Computed values

PdS2 [Pbca], -0.8% biaxial strain in the (001) plane | PBE+D3(BJ) | d_max from Pd to its first coordination shell 2.335 Å | strain perpendicular to the (001) plane 1.532 %